gaseous Cr(C2H4)(CO)5, name: pentacarbonyl(ethylene)chromium | ωB97M-V//ωB97X-D3(BJ) | Cr 3d character of the orbital vacated on vertical ionization 71 % | O 2p character of the orbital vacated on vertical ionization 15 % | C 2p character of the orbital vacated on vertical ionization 10 % | rms radius of the hole orbital for vertical ionization 1.6 Å